Simulation summary

otherwise H-saturated 4H-SiC(0001), reaction H(g) + F* → HF(g) (abstraction by a radical) at a surface Si atom, neighbouring Si site occupied by H, cell area 0.98 nm² | HSE06-D3(BJ)//r²SCAN+rVV10 (remark: r2SCAN+rVV10 missed its lab check on barriers) | activation energy with respect to the adsorbed reactant 1.50 eV | apparent barrier referenced to separated reactants 1.47 eV | reverse barrier from the adsorbed products 0.97 eV | effective energy barrier including the desorption step (largest climb from any state to any later state) 1.50 eV
β-Si3N4(0001) with 6.0 surface NH2 and 6.0 surface NH species per square nanometre, reaction N-H* + AlMe2Cl → N-AlMeCl* + CH4 (first ligand exchange), 1.50 nm² surface cell | r²SCAN+rVV10 (remark: this method missed its lab check on barriers) | activation energy with respect to the adsorbed reactant 1.37 eV | apparent barrier referenced to separated reactants -0.40 eV | reverse barrier from the adsorbed products 1.14 eV
OH-terminated α-quartz SiO2(0001) (9.7 geminal silanols/nm²), etch step (*O)2Si(OH)2 + HF(g) + H2O(g) → (*O)2SiF(OH) + H2O(g) + H2O(g) (HF replacing OH, with H2O as the proton's relay), 1.44 nm² surface cell | ωB97M-V//r²SCAN+rVV10 (remark: r2SCAN+rVV10 missed its lab check on barriers) | reaction barrier with respect to the adsorbed reactant 0.78 eV | energy of the TS referenced to the separated reactants -0.14 eV | reverse barrier from the adsorbed products 1.00 eV | overall activation barrier including product desorption (maximum energy increase from any state to a subsequent one) 1.05 eV
clean Si(001)-2×1, reaction PH3(g) → PH2* + H* (dissociative adsorption) at the two atoms of one dimer (bare Si and bare Si), 2.36 nm² cell | RPBE//r²SCAN+rVV10 (remark: r2SCAN+rVV10 missed its lab check on barriers) | activation energy with respect to the adsorbed reactant 0.67 eV | apparent barrier referenced to separated reactants -0.04 eV | E_a,rev 1.70 eV
(110)-oriented MgF2 surface, ligand transfer F* + Hhfac → hfac* + HF, which hands hfac to a top Mg atom (originally bonded to 5 F), 1.58 nm² surface cell | RPBE//r²SCAN+rVV10 (remark: r2SCAN+rVV10 missed its lab check on barriers; a lower path may exist; the products lie above the transition state; the saddle covers only part of the step) | activation barrier from the start of the path 0.31 eV | energy of the TS referenced to the separated reactants 0.11 eV
clean copper (111) surface, reaction C4H4N* + H2 → pyrrole + H* at a full inhibitor layer of pyrrole (bound by pyrrole → C4H4N* + ½ H2; 4.0 per nm²), 1.48 nm² supercell | r²SCAN+rVV10 (remark: this method missed its lab check on layers' densities and losses) | energy barrier with respect to the adsorbed state 0.79 eV | transition-state energy referenced to the reactants at infinite separation 0.73 eV | ΔE_rxn (separated reactants → adsorbed products) -0.71 eV | reaction energy to the fully separated products, referenced to the separated reactants 0.36 eV | overall reaction energy, separated reactants to separated products (annealed surface) 0.12 eV | gaseous product desorption energy 1.07 eV
(2×1)-reconstructed Si0.5Ge0.5(100) with each dimer atom capped by one Cl, reaction SiHCl3 → SiHCl2* + Cl* (opening one of the surface's Si-Ge bonds), 1.22 nm² supercell | r²SCAN+rVV10 (remark: this method missed its lab check on barriers; a lower path may exist; one random arrangement of the alloy) | energy barrier with respect to the adsorbed state 2.71 eV | transition-state energy referenced to the reactants at infinite separation 2.43 eV
clean anatase TiO2(101), ligand transfer O* + NbF5 → O-NbF4* + F*, which hands F to a top Ti atom (originally bonded to 5 O), 1.55 nm² surface cell | HSE06-D3(BJ)//r²SCAN+rVV10 (remark: not checked against measurements; a higher saddle may lie on the way) | reaction barrier with respect to the adsorbed reactant 0.37 eV | energy of the TS referenced to the separated reactants -1.66 eV | reverse reaction barrier 0.22 eV
amorphous WO3 slab with a surface OH density of 4.1 per nm², modeling the native oxide on tungsten, reaction Ru(acac)2(CO)2 → Ru(acac)(CO)2* + acac* (Ru(acac)2(CO)2 = bis(acetylacetonato)dicarbonylruthenium), 1.46 nm² supercell | rev-vdW-DF2//r²SCAN+rVV10 (remark: r2SCAN+rVV10 missed its lab check on barriers; one patch of a glass that a learned potential made) | energy barrier with respect to the adsorbed state 2.32 eV | transition-state energy referenced to the reactants at infinite separation 1.27 eV
hydroxylated α-Al2O3(0001), with 15.3 bridging OH per nm², reaction O-AlEt2* + H2O → O-AlEt(OH)* + C2H6 (co-reactant's ligand exchange; following O-H* + AlEt3 → O-AlEt2* + C2H6; the grafted Al is bonded to one O and one OH of the surface), 1.37 nm² cell | RPBE//r²SCAN+rVV10 (remark: r2SCAN+rVV10 missed its lab check on barriers) | activation energy with respect to the adsorbed reactant 1.02 eV | apparent barrier referenced to separated reactants 0.75 eV | reverse barrier from the adsorbed products 2.48 eV
bare (100) face of TiN, reaction MoF6 → MoF5* + F* at a full inhibitor layer of butylphosphonic acid (bound by BuPO3H2 → PC4H10O3* + ½ H2; 5.6 per nm²), 1.78 nm² supercell | optB88-vdW//r²SCAN+rVV10 (remark: not checked against measurements; from a constrained structure, not a true saddle; its electronic state is in doubt; the adsorbed precursor is ionized, so this holds only at about one per cell) | energy barrier with respect to the adsorbed state 6.63 eV